DFT results

Formula & Space group & Method & Result \\
\hline
BaIn3Ge & I4mm & r²SCAN & lightness (L*) 83; CIE 1976 a* coordinate -1; b* 0.00; CIELAB chroma C* 2 \\
triclinic C$_{13}$H$_{13}$Cl$_{2}$CuN$_{3}$OS & No. 2 & r²SCAN+rVV10 shifted to the HSE06 gap & n$_{∞}$ 1.84; high-frequency dielectric constant 3.39; refractive index n (λ = 589 nm) 1.91; optical anisotropy Δn in the long-wavelength limit 0.376; birefringence at 589 nm 0.427; lowest photon energy with direct absorption coefficient α$_{dir}$ ≥ 1 μm⁻¹ 2.29 eV \\
trigonal BaMnRuO$_{6}$ & No. 149 & r²SCAN+U & absolute value of the nuclear quadrupole coupling constant of manganese 25.4 MHz; highest Mn NQR frequency 7.47 MHz; V$_{zz}$(Ru) -9.79 ×10²¹ V/m²; ruthenium electric field gradient (EFG) asymmetry parameter 0.23; absolute value of the nuclear quadrupole coupling constant of ruthenium 109 MHz; highest Ru NQR frequency 32.3 MHz \\
LiSiB6 & Cmce & r²SCAN shifted to the HSE06 gap & computed absorption onset energy minus bandgap 0.53 eV; lowest photon energy with direct absorption coefficient α$_{dir}$ ≥ 10 μm⁻¹ 3.82 eV; α$_{direct}$ at λ = 589 nm 0.00 per μm; limiting efficiency of a 0.5-micrometre-thick solar cell based on the direct absorption spectrum 4.6 % \\
orthorhombic LiMnCr$_{2}$F$_{8}$ & No. 35 & r²SCAN+U shifted to the HSE06 gap & n$_{∞}$ 1.55; high-frequency dielectric constant 2.40; refractive index n (λ = 589 nm) 1.59; optical anisotropy Δn in the long-wavelength limit 0.097; birefringence at 589 nm 0.164; Abbe coefficient 10 \\
monoclinic Cs$_{2}$MgCd$_{2}$Se$_{4}$ & No. 12 & r²SCAN+rVV10 & electron density-of-states effective mass 0.23 m0; N$_{c}$ at 300 K 2.8e+18 per cm³; gap to the next-higher conduction band 1.07 eV; m$_{h}$* 1.3 m0; m*$_{DOS}$,h 3.3 m0; effective valence band density of states (300 K) 1.5e+20 per cm³ \\
monoclinic MgMnP$_{2}$O$_{7}$ & No. 5 & r²SCAN+U & antiferromagnetic ordering temperature 4.1 K; magnetic ordering temperature in the mean-field approximation 5.8 K; paramagnetic Curie temperature θ$_{p}$ -4.7 K; total magnon bandwidth W$_{mag}$ 0.66 meV; max. magnon speed 0.40 km/s; velocity of the slowest spin waves 0.10 km/s \\
rhombohedral AgIrS$_{2}$ & No. 166 & r²SCAN & V$_{zz}$(Ag) -23.0 ×10²¹ V/m²; silver electric field gradient (EFG) asymmetry parameter 0.00; V$_{zz}$(S) 0.46 ×10²¹ V/m²; sulfur electric field gradient (EFG) asymmetry parameter 0.00; absolute value of the nuclear quadrupole coupling constant of sulfur 0.779 MHz; highest S NQR frequency 0.390 MHz \\